Simulation summary

[PBEsol] CoNiAl2 intermetallic (Pmma), (100)-oriented surface, 6.1 Å film: surface formation energy = 2.00 J/m^2